DFT results

| Compound | Symmetry | System | Method | Result |
|---|---|---|---|---|
| UAs2 | Pnma | (010) surface, 7.6 Å film | LDA | DOS near E_F (about ±0.2 eV) 2.370 states/eV per atom; near-E_F spin polarization 93.95 %; highest spin magnetic moment among all atomic sites 1.849 μB |
| Pt2Sn | I4/mmm | - | HSEsol | DOS near E_F (about ±0.2 eV) 0.291 states/eV per atom; mean magnitude of the group velocity on the Fermi surface 12.28 10⁵ m/s |
| tetragonal Ti2Te(110) slab | I4/mmm | 12.3 Å film | HSE06 | DOS near E_F (about ±0.2 eV) 0.551 states/eV per atom |
| Fe4ZnGa | C2/m | (100) surface, 14.0 Å film | PBEsol | DOS near E_F (about ±0.2 eV) 0.685 states/eV per atom; near-E_F spin polarization -20.14 %; highest spin magnetic moment among all atomic sites 2.563 μB |
| hexagonal MoRu2(0001) slab | P63/mmc | 6.5 Å film | PBEsol | DOS near E_F (about ±0.2 eV) 1.528 states/eV per atom |
| YRh2Ga2 | - | (100) film, about 8 Å thick (on the ordered crystal's own axes), with Zn for the outermost Ga | r²SCAN | DOS near E_F (about ±0.2 eV) 0.454 states/eV per atom |
| C11b Zr2Cu(110) slab | - | 11.3 Å film | r²SCAN | DOS near E_F (about ±0.2 eV) 0.959 states/eV per atom |
| tetragonal Co2Ni3(110) slab | I4/mmm | 5.2 Å film | PBEsol | DOS near E_F (about ±0.2 eV) 1.484 states/eV per atom; near-E_F spin polarization -74.33 %; highest spin magnetic moment among all atomic sites 1.949 μB |
| trigonal BaGa2Ge2(11-20) slab | P-3m1 | 10.8 Å film | LDA | DOS near E_F (about ±0.2 eV) 0.115 states/eV per atom |
| Sr3Mg2Al4 | C2/m | (010) surface, 7.2 Å film | PBEsol | DOS near E_F (about ±0.2 eV) 0.667 states/eV per atom |
| YAgCuIn | F-43m | (110) surface, 7.1 Å film | HSE06 | DOS near E_F (about ±0.2 eV) 0.564 states/eV per atom |
| cubic YPtPdIn(110) slab | F-43m | 11.8 Å film | HSEsol | DOS near E_F (about ±0.2 eV) 0.450 states/eV per atom |
| Ti4AlC2S | P-6m2 | (11-20) surface, 4.7 Å film | r²SCAN | DOS near E_F (about ±0.2 eV) 0.664 states/eV per atom |
| monoclinic Ti2HfMoC4 | C2/m | - | PBEsol | DOS near E_F (about ±0.2 eV) 0.325 states/eV per atom; G_H 202.4 GPa; E_Hill 490.6 GPa; Poisson's ratio ν_H in the Hill approximation 0.212; aggregate compressional wave velocity V_P 8.176 km/s; isotropic aggregate V_S 4.942 km/s |
| tetragonal Sc3CoCu2(101) slab | P4/mmm | 9.0 Å film | MS-B86bl | DOS near E_F (about ±0.2 eV) 0.851 states/eV per atom; near-E_F spin polarization 0.03 %; highest spin magnetic moment among all atomic sites 1.005 μB |
| trigonal Ni2Zn2Ge(10-10) slab | P-3m1 | 6.8 Å film | r²SCAN+rVV10 | DOS near E_F (about ±0.2 eV) 0.520 states/eV per atom |